With r²SCAN, we obtain for hexagonal Ir5Ni [#187] (on the lattice of NiCu5) an out-of-plane (c-axis) ρλ product of 4.226 10⁻¹⁶ Ω m².
Calculations on tetragonal Ag8Cu [#139] with EAM (force field) yield an elastic stiffness coefficient c44 of 51.58 GPa, a ν_VRH of 0.361, an aggregate compressional wave velocity VP of 3.907 km/s, a S-wave velocity of the polycrystalline material of 1.821 km/s and a Debye temperature from elastic constants of 239.2 K.